PtIrRaSe<sub>5</sub>O in No. 1 by GGA-PBEsol (remark: doubtful: the cell and its end members may not have kept one structure) => mixing enthalpy with respect to P312 RaIrPtO<sub>6</sub> and P312 RaIrPtSe<sub>6</sub> -40.91 meV/atom